Calculations on monoclinic fergusonite LuNbO4 (-1% biaxial strain in the (001) plane) with PET-MAD-S 1.6 (machine-learned potential) yield a lowest optical phonon at the zone centre (negative if imaginary) of 111.4 cm⁻¹.
With r2SCAN, we obtain for defect chalcopyrite CdAl2Se4 a lowest optical phonon at the zone centre (negative if imaginary) of 66.77 cm⁻¹, a mean electronic relative permittivity of 5.529, a long-wavelength refractive index (mean over directions) of 2.351 and a birefringence (extraordinary less ordinary index) of -0.023.
With MACE-MPA-0 (machine-learned potential), we obtain for ZnTl2SnSb4 (I-42m) a lowest optical phonon at the zone centre (negative if imaginary) of 34.96 cm⁻¹.
With HSE06, we obtain for NiAu4Cu (P4/mmm) a lowest optical phonon at the zone centre (negative if imaginary) of 57.77 cm⁻¹.